* Li$_{3}$PSeS$_{3}$ (Amm2, no. 38): DFT (LDA) (remark: doubtful) mean electron effective mass 0.84 m_e
* β-Si3N4 (P63/m), +4.5% shear strain between [11-20] and [1-100]: GFN1-xTB (tight binding) mean electron effective mass 1.33 m_e; vs observed: Si3N4 (amorphous): electron mass = 0.5 m_e (film, approximate value)
* Bi$_{2}$Te$_{2}$Se, isolated sheet, in-plane strain: +0.75%, biaxial: DFT (LDA) ionization energy 5.62 eV
* ZnSiO$_{3}$ (Ibam, no. 72), biaxially strained by +2% in the (100) plane, cell otherwise fixed: MACE-MPA-0 (machine-learned potential) energy relative to the unstrained cell 11.10 meV/atom, mean in-plane stress, positive in tension 5.947 GPa
* HgCdSTe (P3m1, no. 156), fixed HgZnSTe cell: MACE-MPA-0 (machine-learned potential) lowest optical phonon at the zone centre (negative if imaginary) 14.59 cm⁻¹
* NiZn (P$\bar{6}$m2, no. 187): DFT (LDA) density of states at the Fermi level 0.693 states/eV per atom
* CoCu$_{3}$ (Cmmm, no. 65): DFT-PBE density of states within about 0.2 eV of the Fermi level 0.687 states/eV per atom, mean Fermi velocity 3.464 10⁵ m/s, spin polarisation near the Fermi level -53.10 %, largest spin moment on one atom 1.403 μB
* PbSnSSe (Pm, no. 6), biaxially strained by -3% in the (001) plane, cell otherwise fixed: DFT (LDA) (remark: doubtful: the gap is so narrow that the bands may be inverted) hole mass (harmonic mean over directions) 0.315 m_e